DFT results

LAK on r2SCAN geometries predicts that InGaZnO<sub>4</sub> (R3m) containing 1.4×10²¹ cm⁻³ of Re_In defects (11.1% of In sites) (non-SOC calculation, crystal with distinct Ga and Zn layers, ordered array of charge-neutral dopants, undoped lattice constants from r2SCAN) (remark: the same calculation in HSE06 missed its lab check) has a theoretical energy gap change of the dopant-free host with an equal number of excess electrons in a homogeneous neutralizing background of 0.017 eV, an absorption-edge blueshift for the pristine host with as many added electrons and a uniform compensating background of 1.343 eV, an optical effective mass of the undoped host with the same number of electrons added in a jellium background of 0.465 mₑ and an unscreened ω<sub>p</sub> of the jellium-compensated pristine host at equal electron concentration of 2.01 eV.
TASK on r2SCAN geometries predicts that InGaZnO<sub>4</sub> (R3m) doped with bromine to 7.7×10²⁰ atoms/cm³ (1.56% of the oxygen sites) (layered host with Ga and Zn in separate planes, neutral periodic dopants, site surrounded by 1 Ga and 3 Zn, undoped r2SCAN lattice kept, no SOC) (remark: the same calculation in HSE06 missed its lab check) has a theoretical energy gap change of the dopant-free host with an equal number of excess electrons in a homogeneous neutralizing background of -0.023 eV, an absorption-edge blueshift for the pristine host with as many added electrons and a uniform compensating background of 0.906 eV, an optical effective mass of the undoped host with the same number of electrons added in a jellium background of 0.399 mₑ and an unscreened ω<sub>p</sub> of the jellium-compensated pristine host at equal electron concentration of 1.63 eV.
DFT (r2SCAN) predicts that anatase TiO2 (I41/amd) with W on 6.25% of the Ti sites (1.8×10²¹ cm⁻³) (periodic array of neutral dopants, at the undoped r2SCAN lattice, no spin-orbit coupling) (remark: the same calculation in HSE06 missed its lab check) has a theoretical energy gap change of the dopant-free host with an equal number of excess electrons in a homogeneous neutralizing background of 0.171 eV, an optical effective mass of the undoped host with the same number of electrons added in a jellium background of 1.48 mₑ and an unscreened ω<sub>p</sub> of the jellium-compensated pristine host at equal electron concentration of 1.84 eV.
LAK on r2SCAN geometries predicts that hexagonal ZnO (P63mc) in which Mo substitutes for 1.39% of the Zn (dopant concentration 5.9×10²⁰ cm⁻³) (without spin-orbit coupling, r2SCAN cell size and shape kept as before doping, periodically spaced neutral dopants, local point group 3m) (remark: the same calculation in HSE06 missed its lab check) has a theoretical energy gap change of the dopant-free host with an equal number of excess electrons in a homogeneous neutralizing background of -0.009 eV, an absorption-edge blueshift for the pristine host with as many added electrons and a uniform compensating background of 1.314 eV, an optical effective mass of the undoped host with the same number of electrons added in a jellium background of 0.469 mₑ and an unscreened ω<sub>p</sub> of the jellium-compensated pristine host at equal electron concentration of 1.86 eV.
DFT (r2SCAN) gives MgZnO<sub>2</sub>(Pmc21):Nb_Mg 12.5%, 2.6×10²¹ cm⁻³ (ordered alloy phase, periodic dopants in the neutral charge state, undoped r2SCAN lattice vectors, spin-orbit effects omitted) (remark: the same calculation in HSE06 missed its lab check) a theoretical energy gap change of the dopant-free host with an equal number of excess electrons in a homogeneous neutralizing background of -0.062 eV, an absorption-edge blueshift for the pristine host with as many added electrons and a uniform compensating background of 1.539 eV, an optical effective mass of the undoped host with the same number of electrons added in a jellium background of 0.599 mₑ and an unscreened ω<sub>p</sub> of the jellium-compensated pristine host at equal electron concentration of 2.47 eV.